Computed values

- CoScSi3 in I4mm: DFT (r2SCAN) Sc 3d orbital occupancy per atom 1.9, occupied Sc 3d band center relative to the Fermi level -2.87 eV, Co 3d orbital occupancy per atom 8.1, occupied Co 3d band center relative to the Fermi level -2.67 eV, Si 3p orbital occupancy per atom 2.9, occupied Si 3p band center relative to the Fermi level -4.69 eV
- AgAt4Li3 in I-42m: r²SCAN shifted to the HSE06 gap+SOC real part of the refractive index at 589 nm with the electric field perpendicular to c 2.19, refractive index n_c at 589 nm 2.18
- Mn3Pr2S12Sb4 in P-1: DFT (r2SCAN) average partial charge on praseodymium by Bader partitioning 1.96 e, average partial charge on manganese by Bader partitioning 1.27 e, average partial charge on antimony by Bader partitioning 1.29 e, average partial charge on sulfur by Bader partitioning -1.08 e
- MnSe4Zn3 in P-43m: DFT (r2SCAN) conduction-band effective mass 0.19 m₀